Computed values

Experimentally, bulk GeSe2 (amorphous) has an optical gap of 2.24 eV (298 K, approximate).
Q: What does HSE06@PBE give for a (100)-oriented orthorhombic germanium diselenide surface (Fdd2) (d_slab = 9.8 Å)?
A: The calculated energy gap is 1.9 eV.

Task: estimate the HSEsol result for a (100)-oriented orthorhombic ordered In0.5Ga0.5S surface (Pmn2_1) (d_slab = 5.7 Å).
Answer: calculated energy gap 1.3 eV

Task: estimate the GGA-PBE result for a (0001) thin film of La3Sc intermetallic (with a thickness of about 8 Å).
Answer: calculated energy gap 0.0 eV

Q: What does HSE give for a sheet of MoSTe?
A: The calculated energy gap is 1.5 eV.